{"compound": "LaYO₃", "space_group": "P2/m", "system": "neutral native Y interstitial, 30-atom cell, μ_i = μ_i(pure element)", "method": "MACE-MPA-0 (machine-learned potential)", "defect formation energy [eV]": 3.55}
{"compound": "CoMnCTe", "space_group": "Pmn2₁", "method": "PBEsol", "lattice constant a [Å]": 2.946, "lattice constant b [Å]": 6.797, "lattice constant c [Å]": 5.430, "density [g/cm³]": 7.744, "mean distance to the nearest neighbour [Å]": 2.072, "shortest distance between two atoms [Å]": 1.909}
{"compound": "tetragonal HfO₂", "system": "Zr incorporated on the Hf sublattice, 1 out of 8", "method": "HSE06", "computed widest gap near the Fermi level [eV]": 6.182, "computed gap between filled and empty levels [eV]": 6.182, "experiment": "undoped HfO2 (monoclinic, P21/c): band gap 5.7 eV"}
{"compound": "GaSe", "system": "Si incorporated on the Ga sublattice in a sheet, 1 out of 18", "method": "LDA", "remark": "doubtful", "net spin moment of the cell [μB]": 0.125, "largest spin moment on one atom [μB]": 0.013}